Calculated properties

Within PET-OMat-S (machine-learned potential), ordered W0.5Mo0.5N (I4mm, #107) (remark: without LO-TO splitting) is found to have a highest-frequency Γ mode without LO–TO splitting of 552 cm^-1.
Within SevenNet-0 (machine-learned potential), ordered CuGa0.5Al0.5O2 (Pnnm, #58) (remark: without LO-TO splitting) is found to have a highest-frequency Γ mode without LO–TO splitting of 750 cm^-1.